Simulation summary

crystal & symmetry & system & theory & result \\
\hline
Cu4 Zn1 & I4/m, no. 87 & - & PBE & D(E) averaged from about 0.2 eV below to about 0.2 eV above EF 0.290 states/eV per atom \\
rock-salt RbBr & Fm-3m & (110) surface, 9.7 Å film & PBEsol & ionization potential (IP) 5.5 eV \\